Within r²SCAN, monoclinic Y2ScN2 (space group Cm, monoclinic) is found to have a mean Sc–neighbor distance (3 nearest neighbors) of 2.285 Å and a mean Y–neighbor distance (3 nearest neighbors) of 2.368 Å.